First-principles data

| Crystal | System | Theory | Remark | Thermodynamic threshold energy at 0 K [eV] |
|---|---|---|---|---|
| NbCl5⁻ + AsH3⁺ ion-pair channel of gas-phase NbCl5(AsH3) under electron impact | - | ωB97M-V//ωB97X-D3(BJ) | not checked against measurements; far from the other functionals | 6.71 |
| gas-phase dissociative electron attachment e⁻ + PdMe → Pd + CH3⁻ | - | ωB97M-V//ωB97X-D3(BJ) | not checked against measurements | 1.61 |
| the gas-phase dissociative ionization e⁻ + IrF(CO)3 → IrF(CO)2⁺ + CO + 2 e⁻ | - | B2GP-PLYP-D3(BJ)//ωB97X-D3(BJ) | not checked against measurements | 11.30 |
| gas-phase ion-pair formation e⁻ + Mo(iPr)Cl5 → Mo(iPr)Cl4⁺ (rearranged) + Cl⁻ + e⁻ | - | B2GP-PLYP-D3(BJ)//ωB97X-D3(BJ) | not checked against measurements | 5.86 |
| dissociative attachment process e + MoHF → F + MoH⁻ in the gas phase | - | ωB97M-V//ωB97X-D3(BJ) | not checked against measurements; a ground state's spin is unsure | 4.56 |
| the gas-phase dissociative electron attachment e⁻ + nacnac → CH3NC(CH3)CHC(CH3)N + CH3⁻ | parent molecule: the neutral radical of the N,N'-dimethyl-2,4-pentanediiminato ligand | ωB97M-V//ωB97X-D3(BJ) | not checked against measurements | 2.97 |
| dissociative electron attachment to gas-phase WOCl3 yielding Cl⁻ and WOCl2 | - | B2GP-PLYP-D3(BJ)//ωB97X-D3(BJ) | not checked against measurements; a ground state's spin is unsure | 0.37 |
| dipolar dissociation (DD) channel e⁻ + WO2F → F⁻ + [WO2]⁺ + e⁻ (gas phase) | - | CCSD(T)//ωB97X-D3(BJ) | not checked against measurements; some of this molecule's thresholds have a large triples correction | 11.49 |
| dissociative electron attachment to gas-phase SeO2Br2 yielding Br⁻ and SeO2Br | - | ωB97M-V//ωB97X-D3(BJ) | not checked against measurements | -1.86 |
| reaction NiOI(g) + e⁻ → NiI⁺(g) + O(g) + 2e⁻ | - | PBE0-D3(BJ)//ωB97X-D3(BJ) | not checked against measurements; a ground state's spin is unsure | 11.65 |
| dissociative attachment process e + InOF → F + InO⁻ in the gas phase | - | r2SCAN-D4//ωB97X-D3(BJ) | not checked against measurements | 1.87 |
| gas-phase dissociative ionization e⁻ + GeEtCl3 → GeCl3⁺ + C2H5 + 2 e⁻ | - | B2GP-PLYP-D3(BJ)//ωB97X-D3(BJ) | not checked against measurements | 11.72 |
| the gas-phase dissociative ionization e⁻ + Rh(Me-amd)(cod) → Rh(Me-amd)⁺ + cod + 2 e⁻ | Me-amd: N,N'-dimethylacetamidinato, cod: 1,5-cyclooctadiene | B2GP-PLYP-D3(BJ)//ωB97X-D3(BJ) | not checked against measurements | 10.51 |
| gas-phase dissociative ionization e⁻ + AlMe2(AsH3) → AlMe(AsH3) + CH3⁺ + 2 e⁻ | - | B2GP-PLYP-D3(BJ)//ωB97X-D3(BJ) | not checked against measurements | 11.82 |
| dissociative attachment process e + SnH2Br2 → Br + SnH2Br⁻ in the gas phase | - | PBE0-D3(BJ)//ωB97X-D3(BJ) | not checked against measurements | 0.76 |
| dissociative electron attachment to gas-phase SnFI2 yielding F⁻ and SnI2 | - | r2SCAN-D4//ωB97X-D3(BJ) | not checked against measurements | 0.04 |